Q: What does r2SCAN give for a pair made of scandium incorporated on the gallium sublattice and calcium incorporated on the gallium sublattice in hexagonal GaN (net charge -1 e) (remark: such values missed their lab check)?
A: The N 1s XPS binding energy shift from the pristine host (initial-state approximation, one atom 1.3 Å away from the defect center) is -1.64 eV, the N 1s XPS binding energy shift from the pristine host (initial-state approximation, one atom 2.1 Å away from the defect center) is -0.72 eV, the ΔEB(N 1s) relative to the perfect crystal (initial state, mean of 2 atoms 2.8 Å from the defect centre) is -1.40 eV, the ΔEB(N 1s) relative to the perfect crystal (initial state, mean of 2 atoms 3.2 Å from the defect centre) is -0.81 eV, the N 1s XPS binding energy shift from the pristine host (initial-state approximation, one atom 3.7 Å away from the defect center) is -1.31 eV and the N 1s XPS binding energy shift from the pristine host (initial-state approximation, one atom 4.5 Å away from the defect center) is -0.06 eV.

Task: estimate the r2SCAN result for a pair made of silicon incorporated on the aluminum sublattice and scandium incorporated on the aluminum sublattice in 2H-AlN (net charge -1 e) (remark: such values missed their lab check).
Answer: N 1s XPS binding energy shift from the pristine host (initial-state approximation, one atom 3.4 Å away from the defect center) -0.15 eV and N 1s XPS binding energy shift from the pristine host (initial-state approximation, one atom 3.5 Å away from the defect center) -0.91 eV